Simulation summary

We ran DFT-r2SCAN on the (010) surface of double perovskite La2NiPtO6 and found that its E_surf is 1.51 J/m2.
We ran DFT-PBEsol on the (10-17) surface of rhombohedral ordered Hf0.5Zr0.5N [R-3m, #166] and found that its E_surf is 2.25 J/m2.
We ran DFT-r2SCAN on the (11-1) surface of monoclinic ordered ZnSiAs1.5P0.5 [C2, #5] and found that its E_surf is 0.81 J/m2.
When the (10-10) surface of wadeite-type Rb2SnSi3O9 is calculated with DFT-r2SCAN (remark: may be polar), the E_surf is 1.89 J/m2.
We ran r2SCAN+rVV10 on the (01-12) surface of rhombohedral InF3 [R-3c, #167] and found that its E_surf is 0.91 J/m2.
When the (11-1) surface of Cs12BiHg12Sb11Se36 [Cm] is calculated with DFT-r2SCAN (remark: perhaps lowered by a distortion), the E_surf is 0.15 J/m2.
When the (331) surface of cubic MgCu4In [F-43m, #216] is calculated with DFT-PBEsol, the E_surf is 1.50 J/m2.
When the (10-14) surface of TlYTe2 [R-3m] is calculated with r2SCAN+rVV10, the E_surf is 0.43 J/m2.
When the (30-31) surface of hexagonal Sc3CuAl3Si2 [P-62m, #189] is calculated with DFT-r2SCAN, the E_surf is 1.56 J/m2.
We ran DFT-r2SCAN on the (111) surface of orthorhombic CaZn2F6 [Pnma, #62] and found that its E_surf is 0.63 J/m2.
When the (001) surface of monoclinic Ga2AlAsTe3 [Cm, #8] is calculated with DFT-r2SCAN, the E_surf is 0.37 J/m2.
When the (215) surface of Nb2W3 [I4/mmm] is calculated with DFT-r2SCAN, the E_surf is 3.35 J/m2.
We ran r2SCAN+rVV10 on the (010) surface of CsTmZnTe3 [Cmcm] and found that its E_surf is 0.30 J/m2.
We ran r2SCAN+rVV10 on the (21-30) surface of hexagonal InGaO3 and found that its E_surf is 1.58 J/m2.
We ran DFT-PBEsol on the (210) surface of tetragonal HfNb4Sb4 [I4/m, #87] and found that its E_surf is 1.22 J/m2.
When the (0001) surface of hexagonal TaRhGa [P63/mmc, #194] is calculated with DFT-r2SCAN, the E_surf is 1.95 J/m2.
We ran DFT-r2SCAN on the (0001) surface of hexagonal LaPt5 [P6/mmm, #191] and found that its E_surf is 1.88 J/m2.
We ran DFT-r2SCAN on the (100) surface of cubic NdNiSb [F-43m, #216] (NSP calculation) (remark: may be polar) and found that its E_surf is 1.13 J/m2.
When the (31-1) surface of monoclinic ordered Ag2Mg0.125Cd0.875SiS4 [Cm, #8] is calculated with DFT-r2SCAN (remark: perhaps lowered by a distortion), the E_surf is 0.49 J/m2.
When the (001) surface of monoclinic Nd2Ta2O7Cl2 [C2/m, #12] is calculated with DFT-r2SCAN, the E_surf is 0.95 J/m2.
When the (100) surface of tetragonal Li3Ba2MgSb4 [P-4m2, #115] is calculated with DFT-r2SCAN, the E_surf is 0.65 J/m2.
We ran DFT-r2SCAN on the (103) surface of tetragonal Rh2CdGa [P4/mmm, #123] and found that its E_surf is 1.72 J/m2.
When the (10-12) surface of trigonal ordered HgSe0.5S0.5 [P3m1, #156] is calculated with r2SCAN+rVV10, the E_surf is 0.36 J/m2.
We ran DFT-r2SCAN on the (041) surface of Dy3Cu2Ga3 [Cmcm] and found that its E_surf is 1.22 J/m2.